Calculated properties

According to r2SCAN meta-GGA, SmAlO3 [Pnma] (at 600 K) has a frequency below which heat is carried in 100 nm grains (50%) of 101 cm-1 and a frequency below which heat is carried in 100 nm grains (90%) of 537 cm-1.
According to r2SCAN meta-GGA, CaGeP2O8 [C2/c] has a specific heat at 300 K of 0.644 J/(g K).